Calculated properties

clean GaP(001)-2×4 with mixed dimers, reaction Ga(C2H5)3(g) → Ga(C2H5)2* + C2H5* (dissociative adsorption; Ga(C2H5)2 goes to the P atom and C2H5 to the Ga atom) at the two atoms of one dimer (bare Ga and bare P), 2.36 nm² cell
functional: RPBE//r²SCAN+rVV10
remark: r2SCAN+rVV10 missed its lab check on barriers
activation barrier (from the adsorbed state): 0.21 eV
transition-state energy (relative to the separated reactants): 0.24 eV
reverse barrier: 0.92 eV
overall barrier (largest rise from any state to a later one): 0.24 eV

Si3N4 on polar-face Al0.25Ga0.75N, N atom (bonded to 1 N at 1.64 Å, 2 Si at 1.77 to 1.82 Å and 1 Ga at 2.06 Å; 2.7 Å from the defect's centre; 1.4 Å into the amorphous Si3N4 from the interface at the metal face (0001) of Al0.25Ga0.75N) at an N dangling bond (backed by two Si and one Ga) (charge +1; 1.3 Å into the amorphous Si3N4 from the interface at the metal face (0001) of Al0.25Ga0.75N) in a stack
functional: r²SCAN ΔSCF on HSE06 geometries
remark: atoms' shifts narrowly missed their lab check; one small model of the interface; includes a wider rearrangement of the stack
core-level N 1s binding-energy shift (relative to the same atom without the defect): 2.42 eV

the gas-phase dissociation MoCpCl2 → MoCpCl + Cl
functional: CCSD(T)//ωB97X-D3(BJ)
remark: not checked against measurements
bond dissociation energy at 0 K: 3.83 eV

SiHF* → SiH* + F* on Ir(100)
functional: r²SCAN+rVV10//rev-vdW-DF2
remark: the same calculation in rev-vdW-DF2 missed its lab check
activation barrier from the adsorbed reactant: 1.36 eV